With r2SCAN+rVV10, we obtain for CaLaAgTe$_{2}$Se (Cmcm) a main component V$_{zz}$ of the EFG tensor at Ag of 2.11 ×10²¹ V/m², a silver electric field gradient (EFG) asymmetry parameter of 0.70, a main component V$_{zz}$ of the EFG tensor at Ca of -1.34 ×10²¹ V/m², a calcium electric field gradient (EFG) asymmetry parameter of 0.50, a size of the Ca NMR quadrupolar coupling C$_{Q}$ of 1.33 MHz and a highest nuclear quadrupole resonance frequency of calcium of 0.277 MHz.
Calculations on CuMn$_{2}$F$_{9}$ (C2/m) with r2SCAN+U yield a size of the Mn NMR quadrupolar coupling C$_{Q}$ of 32.2 MHz and a highest nuclear quadrupole resonance frequency of manganese of 9.67 MHz.
With DFT (r2SCAN), we obtain for Am$_{4}$CmN$_{5}$ (I4/m) an absolute local spin moment on Am including SOC of 5.36 Bohr magnetons, a Cm spin moment magnitude (with SOC) of 6.31 Bohr magnetons, an absolute local spin moment on N including SOC of 0.30 Bohr magnetons and a net μ$_{spin}$ (SOC) of 30.16 μB per formula unit.
With DFT (r2SCAN), we obtain for Na3MnSc3Se8 (R-3m) a ⟨q$_{Bader}$⟩(Na) of 0.86 e, a ⟨q$_{Bader}$⟩(Mn) of 1.21 e, a ⟨q$_{Bader}$⟩(Sc) of 1.81 e and a ⟨q$_{Bader}$⟩(Se) of -1.15 e.
Calculations on Pt$_{3}$Bi$_{4}$ (C2/m) with DFT (r2SCAN) yield a reflectance at 450 nm of 57 %, a reflectance at 550 nm of 65 %, a reflectance at 633 nm of 68 % and a reflectance at 650 nm of 69 %.
With r2SCAN+rVV10, we obtain for Fr$_{2}$Ag$_{2}$SeS (P2$_{1}$/m) an average Bader volume per Fr atom of 47.2 Å³, an average Bader volume per Ag atom of 30.7 Å³, an average Bader volume per Se atom of 40.5 Å³ and an average Bader volume per S atom of 35.6 Å³.
Calculations on TiTe3 (Cmcm) with r2SCAN+rVV10 yield a real relative permittivity (n² − k²) at 633 nm of 9.1 and an imaginary relative permittivity (2nk) at 633 nm of 14.
Calculations on ordered NbTe$_{0.5}$Se$_{1.5}$ (P3m1) with r2SCAN+rVV10 yield an electron occupation of the 4d subshell per niobium atom of 4.1, an occupied Nb 4d band center relative to the Fermi level of -2.76 eV, an electron occupation of the 5s subshell per tellurium atom of 1.8, an occupied Te 5s band center relative to the Fermi level of -11.07 eV, an electron occupation of the 5p subshell per tellurium atom of 4.1 and an occupied Te 5p band center relative to the Fermi level of -2.72 eV.
With r2SCAN+U, we obtain for Mg$_{14}$MnTiO$_{16}$ (Pmmm) a formation energy from the elements of -2.92 eV per atom.
Calculations on Ag3TeF7 (Cmc21) with r2SCAN shifted to the HSE06 gap yield a refractive index n$_{a}$ at 589 nm of 1.74, a refractive index along the b axis at 589 nm of 1.72 and an index of refraction along c at a wavelength of 589 nm of 1.68.
With DFT (r2SCAN), we obtain for ordered RhGe$_{0.75}$Si$_{0.25}$ (Pm) an average Bader volume per Rh atom of 16.5 Å³, an average Bader volume per Ge atom of 13.4 Å³ and an average Bader volume per Si atom of 11.3 Å³.
Calculations on ScNi4Ag (F-43m) with DFT (r2SCAN) yield a d$_{NN}$(Ni–Ni) of 2.39 angstrom, a minimum nickel–silver bond distance d$_{min}$ of 2.81 angstrom and a minimum scandium–nickel bond distance d$_{min}$ of 2.81 angstrom.
With r2SCAN+rVV10 shifted to the HSE06 gap, we obtain for CsRbSe (Pnma) a refractive index n$_{a}$ at 589 nm of 2.06, a refractive index along the b axis at 589 nm of 2.04 and an index of refraction along c at a wavelength of 589 nm of 2.06.
With DFT (r2SCAN), we obtain for SrMgAg$_{2}$ (R$\bar{3}$m) a minimum magnesium–silver bond distance d$_{min}$ of 2.80 angstrom and a minimum strontium–silver bond distance d$_{min}$ of 3.21 angstrom.
With DFT (r2SCAN), we obtain for AgAu$_{7}$Ga$_{2}$ (I4/mmm) an Ag 4d projected DOS at the Fermi level (states/eV per Ag atom) of 0.041, an Au 5d projected DOS at the Fermi level (states/eV per Au atom) of 0.10, a Ga 4s projected DOS at the Fermi level (states/eV per Ga atom) of 0.11 and a Ga 4p projected DOS at the Fermi level (states/eV per Ga atom) of 0.47.
Calculations on HfZrPd (P4/mmm) with DFT (r2SCAN) yield a width of the energy range where the principal components of Re ε differ in sign of 0.00 eV and a mean imaginary part of the interband dielectric function from 800 to 2500 nm of 32.